Q: What does BEEF-vdW on rev-vdW-DF2 geometries give for an ordered monolayer of the phosphonic acid C4H11O3P (R-PO(OH)2 → RPO3* + H2, R = butyl) on clean Ag(111) (4.63 molecules per square nanometre, with 1 in the computational cell) (remark: this kind of calculation missed its lab check; such changes were mostly too negative)?
A: The WF shift vs. uncoated substrate is 0.74 eV.

Task: estimate the r2SCAN on HSE06 geometries result for a W interstitial defect in wurtzite GaN in P63mc (charge +1, spin 1/2, about Cs symmetry, nucleus: Ga with 4 N at 1.89 to 1.98 Å and 1 W at 2.57 Å, 2.57 Å from the atom with the most spin).
Answer: e²qQ/h for ⁶⁹Ga -27.3 MHz and spin-up minus spin-down electron count in the atom's Voronoi cell 0.010 electrons

Task: estimate the rev-vdW-DF2 result for the band of the bend of OH bonded to Si (mixed with the Si-O stretch of OH bonded to Si; motion of the slab's own bonds; one mode per cell) at the reacting site after the step O-H* + SiH2I2 → O-SiH2I* + HI on amorphous SiO2 slab bearing 4.1 OH per square nanometer of surface (slab model with a cell area of 1.5 nm²) (remark: not checked against measurements; one small patch, and a learned potential made the glass; the product may have lower forms).
Answer: infrared intensity per cell for polarization perpendicular to the surface 0.9 km/mol

Task: estimate the r2SCAN result for N diffusing along a symmetric Σ5 (210)[001] tilt boundary in BCC molybdenum (remark: this method missed its lab check).
Answer: relative stability of substitutional N (energy above the lowest-energy N state there) 0.34 eV and excess energy of N on an interstitial site over the most favorable N configuration there 0.00 eV

Q: What does LC-ωPBE-D3(BJ)/SMD//B3LYP-D4 give for the OH⁻-mediated scission of the Si-O bond in Si(OH)3-OH, in water (no further explicit waters, etchant at 1 mol/L, associative path) (remark: this method missed its lab check; with so few waters the separated reactants lie too high, so the etchant seems too reactive)?
A: The G(reactant complex) − G(separated reactants) at 25 °C is -50.5 kJ mol⁻¹, the free energy of the Si–O bond-forming transition state TS1 relative to the isolated reactants at 25 °C is 8.9 kJ mol⁻¹, the Gibbs energy of the addition intermediate at 25 °C measured from the isolated reactants is -33.0 kJ mol⁻¹, the free energy of the second transition state (Si–O bond breaking) relative to the isolated reactants at 25 °C is 7.9 kJ mol⁻¹ and the free energy of the product complex with respect to the isolated reactants at 25 °C is -51.3 kJ mol⁻¹.

Q: What does rev-vdW-DF2 give for EtCp/RuAl(110) (Al/Ru-terminated) (periodic surface cell of 1.77 square nanometres) (remark: not checked against measurements; a forced packing, past saturation)?
A: The E_f per adsorbate at 4.5 nm⁻² (average, referenced to CH4(g) and H2(g)) is 6.46 eV.

Q: What does LAK on r2SCAN geometries give for a Ga atom (bonded to 4 O at 1.82 to 1.90 Å) in amorphous InGaZnO_x (In/Ga/Zn molar ratio 3/2/1) (quenched structure 8, no defects) (remark: such values missed their lab check; a learned potential made the glass)?
A: The ⁷¹Ga quadrupole coupling constant (C_Q) is 21.3 MHz.

Q: What does HSE06 ΔSCF on r2SCAN geometries give for the Ti-B pair (Ti_Hf–B_Si) in HfO4Si in I41/amd (charge -1, atom: B with 4 O at 1.48 to 1.52 Å, part of the defect) (remark: such values missed their lab check, which had only other elements)?
A: The B 1s core-level binding energy shift relative to substitutional B on the Si site in charge state -1 is 0.13 eV.